DFT results

PBE+D4 run on Mg5SSe3Te (100) surface (Imm2), film 8.6 angstroms in thickness finished: calculated energy band gap = 2.0 eV
PW91 run on Ge5Sn (P3m1), neutral Ge vacancy (site 3 of 5), 24-atom cell, Sn-rich (remark: doubtful: it includes the strain energy of another functional's geometry) finished: E_form = 1.8 eV
DFT (PBEsol) run on xenotime-type ScAsO4 finished: low-frequency dielectric constant = 13
DFT-LDA run on PbSnSTe (11-20) surface (R3m), film 4.3 angstroms in thickness finished: surface formation energy = 0.3 J m⁻²
DFT-LDA run on Zn5S4Te (I-4m2) finished: unit-cell edge length a = 3.865 Å, unit-cell parameter c = 27.03 Å, ρ = 4.793 g/cm^3, ⟨d_NN⟩ = 2.339 Å, smallest interatomic separation = 2.315 Å
DFT (PBE) run on alpha-GeTe finished: unit-cell edge length a = 4.227 Å, unit-cell parameter c = 10.91 Å; vs measured: a = 4.156, c = 10.663 Å (rhombohedral, hexagonal axes)
PET-OMat-S (machine-learned potential) run on Ti3Fe5 (Im-3m) finished: B_0 = 165 GPa
DFT (PBE) run on MgGeSSe (R3m) finished: calculated largest energy gap near the Fermi level = 0.940 eV, calculated energy gap between occupied and unoccupied states = 0.940 eV
DFT (PBEsol) run on Sn (111) surface (Fm-3m), film 5.6 angstroms in thickness finished: calculated energy band gap = 0.0 eV; vs measured: bulk Sn (α): band gap = 0.0 eV (300 K, direct)
vdW-DF-C09 run on TaW3 (010) surface (Cmmm), film 6.8 angstroms in thickness finished: work function = 4.7 eV
HSE06@PBE run on Ga2AlAs3 (110) surface (Cmc2_1), film 11.8 angstroms in thickness finished: calculated lowest direct band-gap energy E_dir = 2.088 eV
PET-MAD-S 1.6+D3(BJ) (machine-learned potential) run on Mg7CdS4Te2Se2 (Pm) finished: average volume per atom = 26 Å^3/atom
DFT (PBEsol) run on IrPt2PdSi4 (Pm) finished: unit-cell edge length a = 5.494 Å, lattice parameter b = 3.541 Å, unit-cell parameter c = 5.989 Å
DFT (PBEsol) run on Si3GeSn2 (100) surface (Imm2), 8.2-Å-thick slab passivated with hydrogen finished: E_surf with the bulk solid and H2 molecules as reference states = 0.251 J m⁻²
DFT (PBE) run on MoWO6 (P4mm) finished: maximum zone-centre phonon frequency ω_max of the modelled cell = 985.1 cm^-1
TPSS run on WMoSe4 (P-6m2), neutral molybdenum monovacancy (V_Mo), 24-atom supercell, elemental reference states (remark: doubtful: it includes the strain energy of another functional's geometry) finished: E_form = 5.1 eV
r2SCAN meta-GGA run on tetragonal LaC2 (110) surface (I4/mmm), film 5.5 angstroms in thickness finished: ⟨d_NN⟩ = 1.742 Å, separation of the film's two opposite outermost atomic planes = 2.785 Å, smallest interatomic separation = 1.293 Å
DFT (PBE) run on Cr3CoS4Br4, sheet finished: magnetic moment = 0.8 μB/atom
rVV10 run on GaAsP2Se6 (R3), sheet, 4-layer slab finished: cleavage energy = 0.3 J m⁻²
MACE-MPA-0 (machine-learned potential) run on CdO (110) surface (Fm-3m), film 6.8 angstroms in thickness finished: surface formation energy = 1.1 J m⁻²; vs measured: CdO (Fm-3m): mean surface energy = 0.5 J/m² (rough surface enthalpy from heat of dissolution of powder, heat of solution calorimetry)
r2SCAN+rVV10 run on Pt3NiSi4 (P21/m), (010) surface, 5.3 Å film finished: work function = 4.8 eV
r2SCAN meta-GGA run on CoPd (100) surface (Pmmn), film 6.6 angstroms in thickness finished: work function = 4.4 eV
DFT-LDA run on Fe2SbAsS2 (Pc), (010) surface, 5.8 Å film (remark: doubtful) finished: ionization energy = 4.9 eV
DFT (PBEsol) run on anticotunnite Na2S (001) surface, film 16.6 angstroms in thickness finished: surface formation energy = 0.4 J m⁻²
PBE+D3 run on SnSb2Te4, sheet finished: ionization energy = 4.8 eV
r2SCAN+rVV10 run on Bi4AsTe2Se2Br (Cm) finished: average volume per atom = 32 Å^3/atom
r2SCAN meta-GGA run on Mg2Cd2ZnTe5 (Cm) finished: calculated largest energy gap near the Fermi level = 1.891 eV, calculated energy gap between occupied and unoccupied states = 1.891 eV
optB86b-vdW run on PtSeTe (11-20) surface (P-3m1), film 7.8 angstroms in thickness finished: electronic DOS in a window of about ±0.2 eV centered on the Fermi energy = 0.594 states/eV per atom
PW91 run on Zr4TiC5 (100) surface (C2/m), film 4.7 angstroms in thickness (remark: doubtful: it includes the strain energy of another functional's geometry) finished: surface formation energy = 3.9 J m⁻²
r2SCAN+D3(BJ) run on In2TeSe (R3m) finished: formation energy from the elements = -0.5 eV atom⁻¹
r2SCAN+rVV10 run on ScAl3O6 (R3), neutral aluminum monovacancy (V_Al) (site 3 of 3), 40-atom supercell finished: total magnetization of the cell = 3 μ_B, largest local magnetic moment (spin contribution) = 0.518 μ_B
PET-OMat-S (machine-learned potential) run on YbC6 (P6_3/mmc), neutral nitrogen in an interstitial position (N_i), C-rich limit, 56-atom supercell finished: E_form = -0.5 eV